Computed values

oxygen on the (0001) face of zirconium after a 181-langmuir dose of O₂ at 300 K
functional: r2SCAN (VASP, runs: 64)
differential O adsorption energy at the final coverage: -5.04 eV
mean ΔE_ads per adsorbed O atom: -5.94 eV

oxygen on Ru_ML/Re(0001) exposed to 300 L O₂ at 600 K
functional: r2SCAN (VASP)
differential O adsorption energy at the final coverage: -2.15 eV
mean ΔE_ads per adsorbed O atom: -2.54 eV

oxygen on the (111) face of palladium after a 300-langmuir dose of O₂ at 600 K
functional: r2SCAN (VASP)
differential O adsorption energy at the final coverage: -1.59 eV
mean ΔE_ads per adsorbed O atom: -1.60 eV

oxygen on the (110) face of tungsten after a 3-langmuir dose of O₂ at 350 K
functional: the mean of r2SCAN and BEEF-vdW
differential O adsorption energy at the final coverage: -4.08 eV
mean ΔE_ads per adsorbed O atom: -4.13 eV

oxygen on a monolayer of Rh on Pt(111), after 30 L of O2 at 400 K
functional: PET-MAD (a learned potential)
differential O adsorption energy at the final coverage: -2.15 eV
mean ΔE_ads per adsorbed O atom: -2.87 eV

oxygen on the (110) face of molybdenum after a 5-langmuir dose of O₂ at 300 K
functional: BEEF-vdW (VASP)
differential O adsorption energy at the final coverage: -3.44 eV
mean ΔE_ads per adsorbed O atom: -3.77 eV

oxygen on Pd_ML/Ru(0001) exposed to 1 L O₂ at 350 K
functional: r2SCAN (VASP)
differential O adsorption energy at the final coverage: -0.91 eV
mean ΔE_ads per adsorbed O atom: -0.91 eV

oxygen on Pt_ML/Ir(111) exposed to 1000 L O₂ at 450 K
functional: the mean of r2SCAN and BEEF-vdW
differential O adsorption energy at the final coverage: -0.64 eV
mean ΔE_ads per adsorbed O atom: -0.57 eV

oxygen on Pt_ML/Ru(0001) exposed to 10 L O₂ at 450 K
functional: BEEF-vdW (VASP)
differential O adsorption energy at the final coverage: -0.30 eV
mean ΔE_ads per adsorbed O atom: -0.25 eV

oxygen on the (0001) face of cobalt after a 100-langmuir dose of O₂ at 250 K
functional: the mean of r2SCAN and BEEF-vdW
remark: a bulk oxide is more stable
differential O adsorption energy at the final coverage: -2.20 eV
mean ΔE_ads per adsorbed O atom: -2.45 eV

oxygen on the (110) face of niobium after a 100-langmuir dose of O₂ at 350 K
functional: BEEF-vdW (VASP)
differential O adsorption energy at the final coverage: -3.38 eV
mean ΔE_ads per adsorbed O atom: -4.11 eV

oxygen on the (0001) face of osmium after a 7-langmuir dose of O₂ at 400 K
functional: BEEF-vdW (VASP)
differential O adsorption energy at the final coverage: -1.65 eV
mean ΔE_ads per adsorbed O atom: -2.12 eV

oxygen on the (110) face of vanadium after a 100-langmuir dose of O₂ at 250 K
functional: the mean of r2SCAN and BEEF-vdW
remark: a bulk oxide is more stable
differential O adsorption energy at the final coverage: -2.47 eV
mean ΔE_ads per adsorbed O atom: -4.30 eV